{"formula": "MgTi2CON", "sg": "P4/nmm, #129", "xc": "DFT-r2SCAN", "ρ_calc [g cm⁻³]": 4.62, "cohesive energy Ec [eV per atom]": 6.34, "total density of states (TDOS) at EF [per eV per atom]": 0.154}
{"formula": "Ni2Pd6Au3ZnAl6", "sg": "Cm, #8", "xc": "DFT-r2SCAN", "ρ_calc [g cm⁻³]": 10.17, "energy relative to competing phases [meV atom⁻¹]": 26, "cohesive energy Ec [eV per atom]": 4.38, "total density of states (TDOS) at EF [per eV per atom]": 0.37}
{"formula": "Mg3Sc6Zr2Te14Se2", "sg": "R3m, #160", "xc": "DFT-HSE06", "calculated bandgap [eV]": 0.80}
{"formula": "ThCl4", "sg": "I41/amd, #141", "case": "face: (0 0 1)", "xc": "DFT-r2SCAN", "area-weighted mean surface energy from the Wulff construction [J/m2]": 0.12, "Wulff shape flatness": 1.62, "elongation of the crystal's equilibrium form": 1, "Wulff shape sphericity Ψ": 0.82, "energy of formation of a 5 nm nanocrystal [eV per atom]": -2.473, "area fraction of {001} facets in the Wulff shape [%]": 0.0}
{"formula": "CaY4N4", "sg": "P2/m, #10", "xc": "DFT-PBEsol", "atomic volume [Å^3/atom]": 16.4}
{"formula": "AgAlO2", "sg": "Pna21, #33", "xc": "DFT-HSE06", "calculated smallest direct band-gap energy Eg,dir [eV]": 2.60, "calculated Eg (with SOC) [eV]": 2.34, "ρ_calc [g cm⁻³]": 5.39, "energy relative to competing phases [meV atom⁻¹]": 43, "expt.": "band gap 2.95 eV (orthorhombic β)"}
{"formula": "YZrN2", "sg": "R-3m, #166", "xc": "DFT-r2SCAN", "shear modulus G [GPa]": 156, "E-modulus [GPa]": 378}
{"formula": "Sr7LaFeNb15O48", "sg": "P1, #1", "xc": "DFT-r2SCAN", "shear modulus G [GPa]": 66, "E-modulus [GPa]": 168}